Computed values

Q: What does r2SCAN+rVV10 give for Ta2S3 in P-31m?
A: The spin polarisation of the current, negative for the minority spin is 0.0 %.

Q: What does r2SCAN give for La3Sn2Si in No. 12?
A: The spin polarisation of the current, negative for the minority spin is 0.0 %.

Task: estimate the r2SCAN result for HfWRe in No. 63.
Answer: spin polarisation of the current, negative for the minority spin 0.0 %

Q: What does r2SCAN give for Y2ScGe2 in No. 127?
A: The spin polarisation of the current, negative for the minority spin is 22 %.

Q: What does r2SCAN give for GdMgTl in No. 186?
A: The spin polarisation of the current, negative for the minority spin is 0.0 %.

Task: estimate the r2SCAN+rVV10 result for NbSiSe in No. 129.
Answer: spin polarisation of the current, negative for the minority spin 0.0 %

Q: What does r2SCAN give for Co3GeSi2 in No. 19?
A: The spin polarisation of the current, negative for the minority spin is 0.0 %.

Q: What does r2SCAN give for B20 CoSi in P213?
A: The spin polarisation of the current, negative for the minority spin is 0.0 %.

Task: estimate the r2SCAN+rVV10 result for Na3Zn2Bi3 in No. 63.
Answer: spin polarisation of the current, negative for the minority spin 0.0 %

Q: What does r2SCAN give for CoNi in No. 166?
A: The spin polarisation of the current, negative for the minority spin is 30 %.

Task: estimate the r2SCAN result for SrNi5 in P6/mmm.
Answer: spin polarisation of the current, negative for the minority spin 16 %

Task: estimate the r2SCAN result for TiTaRe in No. 107.
Answer: spin polarisation of the current, negative for the minority spin 0.0 %